transition-state theory on RPBE//r2SCAN+rVV10 predicts that the reaction TiCl2* → TiCl* + Cl* (further dissociation; following TiCl4 → TiCl3* + Cl* and then TiCl3* → TiCl2* + Cl*; the grafted Ti is bonded to four Ru of the surface) on clean ruthenium (0001) surface (1.01 nm² slab cell) (remark: not checked against measurements) has a log10 of the rate constant of crossing the barrier in s⁻¹ (100 °C) of 2.3, a log10 of the rate constant of crossing the barrier in s⁻¹ (200 °C) of 4.5, a log10 of the rate constant of crossing the barrier in s⁻¹ (300 °C) of 5.9 and a log10 of the rate constant of crossing the barrier in s⁻¹ (400 °C) of 6.9.

PBE0-D3(BJ)//ωB97X-D3(BJ) predicts that the gas-phase dissociative electron attachment e⁻ + MoCl(PMe3)2 → MoCl(PMe3)⁻ + PMe3 (remark: not checked against measurements) has a thermochemical threshold energy at 0 K of 0.75 eV.

optB88-vdW//rev-vdW-DF2 gives the dissociation of adsorbed TiNI₃ into adsorbed TiNI₂ and I on the N/Ti-terminated TiN(100) surface (remark: the same calculation in rev-vdW-DF2 missed its lab check) an activation barrier from the adsorbed reactant of 0.30 eV.

r2SCAN+rVV10 on rescaled rev-vdW-DF2 geometries predicts that molybdenum incorporated at one Al lattice site 4.7 Å beneath the Al-terminated (001) surface of CuAl₂ (θ) (remark: the same calculation in rev-vdW-DF2 missed its lab check on pure metals) has a substitution energy (Mo taken from solid Mo, Al returned to solid Al) of 0.63 eV.